- ZnMgO2 (Pmmn), biaxially strained by -0.75% in the (100) plane: DFT (PBEsol) strain-induced change in total energy 1.500 meV/atom, mean in-plane normal stress in the tension-positive convention -2.652 GPa
- BaRuAs (P4/nmm), +1% biaxial strain in the (001) plane: DFT (r2SCAN) min. optical phonon freq. at Γ (imag. as negative) 62.25 cm-1
- Zn2CdS3 (I-4m2), under biaxial strain of +2.25% in the (001) plane, other dimensions fixed: DFT-LDA calculated min. direct gap 1.351 eV
- KPF6 (R-3): MS-B86bl (remark: doubtful) calculated min. direct gap 7.817 eV